Simulation summary

When Al₃Sc in Pm3̄m (L12 structure, in shear on (110) along [1-10], other stresses relaxed) is calculated with DFT-r2SCAN, the bond distance r_Al–Sc (bond with the largest elongation, shear strain 17.5%) is 3.044 Å, the bond distance r_Al–Sc (bond with the largest elongation, shear strain 19.2%) is 3.062 Å and the bond distance r_Al–Sc (bond with the largest elongation, shear strain 21%) is 3.081 Å.